compound & case & functional & remark & total ionization cross section at an incident electron energy of 70 eV [Å²] & total ionization cross section at an incident electron energy of 100 eV [Å²] & total ionization cross section at an incident electron energy of 200 eV [Å²] & total ionization cross section at an incident electron energy of 500 eV [Å²] & total ionization cross section at an incident electron energy of 1000 eV [Å²] \\
\hline
gaseous CuMe2 & name: dimethylcopper & binary-encounter-Bethe (BEB) theory on G0W0 levels//ωB97X-D3(BJ) & not checked against measurements & 9.84 & 10.0 & 8.76 & 5.74 & 3.68 \\
gaseous GeCl2(NCMe) & name: (acetonitrile)dichlorogermanium & binary-encounter-Bethe (BEB) theory on G0W0 levels//ωB97X-D3(BJ) & not checked against measurements & 17.6 & 16.8 & 12.9 & 7.35 & 4.40 \\
gaseous SiF(NH2) & name: amidofluorosilicon & binary-encounter-Bethe (BEB) theory on G0W0 levels//ωB97X-D3(BJ) & not checked against measurements & 6.89 & 6.81 & 5.56 & 3.36 & 2.06 \\
gaseous SeH(NEt2) & name: (diethylamido)hydridoselenium & binary-encounter-Bethe (BEB) theory on Hartree-Fock orbitals with an ωB97M-V threshold & not checked against measurements & 17.4 & 16.8 & 13.1 & 7.60 & 4.58 \\
gaseous ScMe3 & name: trimethylscandium & binary-encounter-Bethe (BEB) theory on G0W0 levels//ωB97X-D3(BJ) & not checked against measurements & 14.9 & 14.3 & 11.1 & 6.37 & 3.84 \\
gaseous AsH2(SMe) & name: (methanethiolato)arsine & binary-encounter-Bethe (BEB) theory on G0W0 levels//ωB97X-D3(BJ) & not checked against measurements & 12.2 & 11.4 & 8.47 & 4.73 & 2.80 \\
gaseous WBr6 & name: tungsten hexabromide & binary-encounter-Bethe (BEB) theory on G0W0 levels//ωB97X-D3(BJ) & not checked against measurements & 31.5 & 29.3 & 21.8 & 12.2 & 7.24 \\
gaseous TiF2(NH2) & name: amidodifluorotitanium & binary-encounter-Bethe (BEB) theory on G0W0 levels//ωB97X-D3(BJ) & not checked against measurements & 8.40 & 8.69 & 7.60 & 4.85 & 3.05 \\